First-principles data

When a surface O atom (bonded to H and 2 Ga; 1.8 Å below the adsorbate-free surface's top heavy atom) beside reacted F2 (split into F (on Ga and Zn) and F (on Ga)) on amorphous InGaZnO4 with a surface OH density of 6.9 nm⁻² (at a coverage of 0.86/nm²) is calculated with r²SCAN on r²SCAN+rVV10 geometries (remark: one small patch, and a learned potential made the glass; the surface is metastable, as it has a lower form; other products may be lower), the ground-state Bader charge of O is -1.27 e and the Bader charge on O in the core-hole state, including the charge of the hole is -0.83 e.
When an O atom (in C3H7Cl3MoO; bonded to C and Mo) of the adsorbed product of the step O-MoCl4* + iPrOH → O-MoCl3(OiPr)* + HCl (earlier: MoCl5 binds at O-H and loses Cl as HCl) on (101) face of alpha-cristobalite SiO2 carrying 4.9 hydroxyls per square nanometre as single silanols (at a coverage of 0.61/nm²) is calculated with r²SCAN on r²SCAN+rVV10 geometries (remark: the product may have lower forms), the ground-state Bader charge of O is -0.99 e, the Bader charge on O in the core-hole state, including the charge of the hole is -0.66 e and the adsorbate's uptake of Bader electrons in response to core ionisation (overstates the charge transfer) is 0.25.
When an O atom (in ClMoO2; bonded to Mo, and to La of the surface; accepting an H bond from O) of the adsorbed product of the step O-H* + MoO2Cl2 → O-MoO2Cl* + HCl on La2O3(0001) (hexagonal, hydroxylated, 10.0 OH/nm²) (at a coverage of 0.83/nm²) is calculated with r²SCAN on r²SCAN+rVV10 geometries (remark: one of several forms of this termination; the surface is metastable, as it has a lower form; the product may have lower forms; a little less sure, as it converged slowly), the Bader charge on O in the core-hole state, including the charge of the hole is -0.64 e and the adsorbate's uptake of Bader electrons in response to core ionisation (overstates the charge transfer) is 0.38.
We ran r²SCAN on r²SCAN+rVV10 geometries on an O atom (bonded to H and C, and to 2 Hf of the surface; donating an H bond to O) of intact adsorbed MeOH on clean monoclinic HfO2(001) surface (at a coverage of 0.95/nm²) (remark: the surface is metastable, as it has a lower form; at best metastable, as a reacted form is lower) and found that its ground-state Bader charge of O is -1.28 e, its Bader charge on O in the core-hole state, including the charge of the hole is -0.80 e and its adsorbate's uptake of Bader electrons in response to core ionisation (overstates the charge transfer) is 0.24.
When a W substitutional on Zr in monoclinic ZrO2 (in the q = +2 charge state) is calculated with r2SCAN, the O Bader charge (one atom, 3.7 Å from the defect center) is -1.29 e and the Zr Bader charge (one atom, 4.0 Å from the defect center) is 2.68 e.
We ran r2SCAN on a La–H defect pair (La_Al–H_i) in alpha-Al2O3 (in the q = -1 charge state) and found that its O Bader charge (one atom, 1.7 Å from the defect center) is -1.59 e, its O Bader charge (one atom, 1.9 Å from the defect center) is -1.62 e, its Al Bader charge (one atom, 2.1 Å from the defect center) is 2.50 e, its O Bader charge (one atom, 2.4 Å from the defect center) is -1.67 e, its Al Bader charge (one atom, 2.5 Å from the defect center) is 2.50 e and its mean QTAIM charge q(O) of 2 atoms 2.5 Å from the centre of the defect is -1.60 e.
When a surface O atom (bonded to H and 2 Ir; donating an H bond to I; 0.5 Å above the adsorbate-free surface's top heavy atom) beside reacted HI (split into I (on Ir) and H (on O)) on Ir(111), with a quarter layer of O in fcc hollows (2×2) (coverage 0.98 per nm²) is calculated with r²SCAN on r²SCAN+rVV10 geometries (remark: other products may be lower), the ground-state Bader charge of O is -1.02 e and the Bader charge on O in the core-hole state, including the charge of the hole is -0.78 e.
We ran r2SCAN on a Te substitutional on O in zincite (ZnO) (charge 0, atom: O with 5 Zn at 2.00 to 2.59 Å, 5.1 Å from the defect) and found that its ground-state Bader charge of O is -1.29 e and its O Bader charge variation ΔQ with respect to the perfect lattice is -0.02 e.
When a Zn–H defect pair (Zn_In–H_i) in cubic In2O3 (charge state 0, at the In site coordinated by 6 O at 2.13–2.23 Å) is calculated with r2SCAN, the O Bader charge (one atom, 1.5 Å from the defect center) is -1.35 e, the O Bader charge (one atom, 1.6 Å from the defect center) is -1.31 e, the mean QTAIM charge q(O) of 3 atoms 2.6 Å from the centre of the defect is -1.28 e, the O Bader charge (one atom, 2.8 Å from the defect center) is -1.29 e, the mean QTAIM charge q(In) of 4 atoms 3.3 Å from the centre of the defect is 1.94 e and the In Bader charge (one atom, 3.4 Å from the defect center) is 1.93 e.
When an O atom (in CHO2; bonded to C, and to Al of the surface; one of 2 alike) of reacted HCOOH (split into CHO2 (on Al) and H (on N)) on bare AlN(10-10) (coverage 1.08 per nm²) is calculated with r²SCAN on r²SCAN+rVV10 geometries (remark: other products may be lower), the ground-state Bader charge of O is -1.33 e and the range of initial-state O 1s core-level shifts among like atoms (max − min) is 0.06 eV.
We ran r2SCAN on a Ta substitutional on Ge in rutile GeO2 (in the q = +1 charge state) and found that its mean QTAIM charge q(O) of 6 atoms 2.0 Å from the centre of the defect is -1.26 e, its mean QTAIM charge q(Ge) of 2 atoms 2.9 Å from the centre of the defect is 2.59 e, its mean QTAIM charge q(O) of 4 atoms 3.3 Å from the centre of the defect is -1.29 e and its mean QTAIM charge q(O) of 3 atoms 3.4 Å from the centre of the defect is -1.29 e.
We ran r2SCAN on a Si substitutional on Y in cubic Y2O3 (charge +1, on the Y site with 6 O at 2.25 to 2.33 Å, atom: O with 3 Y at 2.14 to 2.16 Å, 3.0 Å from the defect) and found that its ground-state Bader charge of O is -1.42 e and its O Bader charge variation ΔQ with respect to the perfect lattice is 0.05 e.
When an O atom (bonded to Mo, and to Si of the surface) of intact adsorbed MoO2Cl2 on Si(100)-(2×1), with one F on each dimer atom (coverage 0.85 per nm²) is calculated with r²SCAN on r²SCAN+rVV10 geometries (remark: a bond of the surface opens; less sure, as electrons probably drifted into a level that the hole pulls down), the Bader charge on O in the core-hole state, including the charge of the hole is -0.85 e and the adsorbate's uptake of Bader electrons in response to core ionisation (overstates the charge transfer) is 0.26.
We ran r2SCAN on In on Sn's site next to a vacancy of O in rutile SnO2 in P42/mnm (charge +1) and found that its mean QTAIM charge q(O) of 3 atoms 3.2 Å from the centre of the defect is -1.28 e, its mean QTAIM charge q(O) of 2 atoms 3.8 Å from the centre of the defect is -1.27 e, its Sn Bader charge (one atom, 4.0 Å from the defect center) is 2.59 e, its O Bader charge (one atom, 4.1 Å from the defect center) is -1.27 e and its O Bader charge (one atom, 5.1 Å from the defect center) is -1.29 e.